First-principles data

crystal  system  method  remark  Zr 3d binding energy shift with respect to the same atom without the defect [eV]
TiN(111)–Hf0.5Zr0.5O2–TiN(111) sandwich structure with Hf0.5Zr0.5O2 in the orthorhombic phase  Zr atom (bonded to 6 O at 2.07 to 2.31 Å and 1 F at 2.16 Å; bonded to the added F; 2.8 Å into the orthorhombic Hf0.5Zr0.5O2 from the electrode's outer plane that the polarization points towards) at interstitial F (1.1 Å outside the electrode's outer plane that the polarization points towards) in a stack  r2SCAN ΔSCF  atoms' shifts narrowly missed their lab check; one small model of the interface; the stack's own moments are left out; without the defect, a final state screened by an electron from the metal, up to 1 eV under the poorly screened one; a final state screened by an electron from the metal, up to 1 eV under the poorly screened one  0.52